Calculated properties

With PBE0-D3(BJ), we obtain for the gas-phase reaction Ti(OMe)4(PMe3) → Ti(OMe)4 + PMe3 (remark: not checked against measurements) a bond dissociation enthalpy at 298 K of 38.0 kJ/mol and a reaction entropy at 298 K and 1 bar of 167 J/(mol K).

With r2SCAN+rVV10, we obtain for one N2 molecule in amorphous HfSiO4 (at one cell's bottleneck, in a ring of 1 Hf, 5 Si and 6 O atoms, centred 1.87 Å from the nearest atom of the undisturbed glass, closest contact N to O 2.42 Å, at the transition state) (remark: a learned potential made the glass) a Bader charge of the molecule of -0.04 e, a bond length in the molecule of 1.113 Å, a largest displacement of an atom of the glass of 0.54 Å and a strain energy of the glass of 0.87 eV.

With B3LYP-D4/C-PCM, we obtain for the second intermediate in the aqueous cleavage of the Si-Si bond of Si(SiH3)2(OH)-SiH3 (a cluster model of silicon) by water (6 further explicit waters, in pure water, associative path; at this point: with the bond broken and a new group on the center) a Si-Si distance (bond to the leaving group) of 4.206 Å.

With r2SCAN + T-matrix, we obtain for Cu incorporated on the B sublattice in cubic BAs (charge -2) (remark: not checked against measurements) a resonant phonon-scattering frequency of 3.5 THz.

With HSE06 on r2SCAN geometries, we obtain for a Ga atom (bonded to 4 O; 3.72 Å from the defect) at interstitial H (charge -1; as H on metal; nearest metals Zn at 1.7 Å, Zn at 1.7 Å, Ga at 2.8 Å, Ga at 3.0 Å and Ga at 3.4 Å) in amorphous In-Ga-Zn oxide (In:Ga:Zn = 1:3:2) (remark: such values missed their lab check; a learned potential made the glass; usually not the lowest form at this charge) a quadrupole coupling C_Q of ⁷¹Ga of -7.1 MHz.

With LAK on r2SCAN geometries, we obtain for an O atom (bonded to 3 Ga; 3.56 Å from the defect) at interstitial H (charge -1; as a hydroxyl; nearest metals Ga at 2.4 Å, Ga at 2.4 Å, Ga at 2.5 Å, Ga at 2.5 Å and Ga at 2.6 Å) in a-GaZnO (Ga:Zn = 2:1) (remark: such values missed their lab check; a learned potential made the glass; metals trap two of the electrons, and in HSE06 such forms are almost never as stable as charge +1; the sign means little, as η is near 1) a quadrupole coupling C_Q of ¹⁷O of 4.59 MHz.

With ωB97M-V//ωB97X-D3(BJ), we obtain for dissociative ionization of gaseous CF3CH2OH by electron impact to give CF3CH2 + OH⁺ + 2 e⁻ (parent molecule: 2,2,2-trifluoroethanol) a thermochemical threshold energy at 0 K of 17.01 eV.

Calculations on the gas-phase reaction Y(vinyl)3 → YH(vinyl)2 + C2H2 with PBE0-D3(BJ) (remark: not checked against measurements; the saddle lies below the separated products) yield an activation enthalpy at 298 K (one step) of 155.9 kJ/mol and an activation entropy at 298 K and 1 bar (one step) of -3 J/(mol K).

With HISS, we obtain for O interstitial in an amorphous In-Ga mixed oxide (In:Ga = 1:5 by moles of metal) (at a site where it rests at charge 0 as a peroxide ion, with O bonded to Ga at 1.95 Å, Ga at 1.98 Å, and O bonded to Ga at 1.92 Å, In at 2.58 Å) (remark: a learned potential made the glass; not checked against measurements, and a related check on crystals missed; a single hole may be bound too weakly; one site in one model) a transition level below conduction band (0/-1) of 1.81 eV, a transition level below conduction band (-1/-2) of 2.20 eV, a transition level above valence band (0/-1) of 2.32 eV and a transition level above valence band (-1/-2) of 1.93 eV.

Calculations on the reaction Zr* + 4 F* + PMe3(g) → ZrF4(PMe3)(g) at the added Zr atom (originally bonded to 6 F) on β-ZrF4(100) with one added ZrF4 unit (1.54 nm² cell) with ωB97M-V//r2SCAN+rVV10 (remark: not checked against measurements) yield an overall reaction energy per atom removed of 1.18 eV.

With PBE0-D3(BJ)/SMD//B3LYP-D4, we obtain for the aqueous cleavage of the Hf-N bond of Hf(OH)3-NHHf(OH)3 (a cluster model of the oxidised surface of a nitride of Hf) by HCl (3 further explicit waters, etchant at 1 mol/L, its parts already together, a path on which the metal first binds the new group) (remark: this method missed its lab check; the change with temperature is unreliable; the metal has fewer neighbors than in many solids, so may react far more easily than its film; the metal may hold too few waters; ωB97M-V's barriers on metals are below measured ones; forms with a further bridge, which can be much lower, were left out) a log10 of the Eyring rate per bond in s⁻¹ (80 °C, 1 mol/L of preassociated etchant) of 4.3.

Calculations on the reaction SiCl* + H* → HCl* + Si* on Si-terminated Mo5Si3(110) with harmonic transition-state theory on optB88-vdW//rev-vdW-DF2 (remark: the same calculation in rev-vdW-DF2 missed its lab check on barriers) yield a log10 of the forward rate constant in s⁻¹ (200 °C, per site at unit coverages) of -7.3, a log10 of the forward rate constant in s⁻¹ (300 °C, per site at unit coverages) of -3.6, a log10 of the forward rate constant in s⁻¹ (400 °C, per site at unit coverages) of -1.1 and a log10 of the backward rate constant in s⁻¹ (300 °C, per site at unit coverages) of 10.8.

With r2SCAN + T-matrix and Boltzmann transport, we obtain for Ge_Ga in monoclinic gallium sesquioxide (tetrahedral Ga site, charge +1, no free-carrier scattering, 1e20 defects/cm³) (remark: this method missed its lab check on dopants that give free carriers; the defect's scattering is probably a little low) a mean phonon-defect scattering rate from the force-constant change alone (1.5 THz) of 0.18 ns⁻¹, a mean phonon-defect scattering rate from the force-constant change alone (2 THz) of 1.1 ns⁻¹, a mean phonon-defect scattering rate from the force-constant change alone (3 THz) of 5.4 ns⁻¹, a mean phonon-defect scattering rate from the force-constant change alone (4 THz) of 20 ns⁻¹ and a mean phonon-defect scattering rate from the force-constant change alone (6 THz) of 19 ns⁻¹.

With DFT (LDA), we obtain for Pca2₁ HfO2 with Gd on 6.25% and Nb on 6.25% of the cation sites (stress-free, one quasi-random Hf28Gd2Nb2O64 cell, single domain, axis 1 the long one and 3 along the polarization as counted from fluorite) (remark: not checked against measurements) a piezoelectric constant d33 of -2.9 pm/V, a piezoelectric constant d31 of -1.6 pm/V, a piezoelectric constant d32 of -1.9 pm/V, a piezoelectric constant d15 of -1.7 pm/V, a piezoelectric constant d24 of 8.4 pm/V and a piezoelectric constant d33,f of a clamped film (along c) of -4.08 pm/V.

Calculations on the (V_In–N_O) defect complex in indium gallium zinc oxide (InGaZnO4) (space group #10) (Ga and Zn ordered in rows, charge +4, C1 symmetry, local vibrational mode: the 2nd highest of 5) with DFT-r2SCAN (remark: its lab check passed, but had no case like this; the structure may be metastable in r2SCAN) yield a harmonic wavenumber of 1274 cm-1 and a harmonic wavenumber (¹⁵N in place of ¹⁴N at the defect's N) of 1250 cm-1.

Calculations on the gas-phase dissociative electron attachment e⁻ + EtCHO → CH3CH2CO + H⁻ (parent molecule: propanal) with B2GP-PLYP-D3(BJ)//ωB97X-D3(BJ) (remark: not checked against measurements) yield a thermochemical threshold energy at 0 K of 3.17 eV.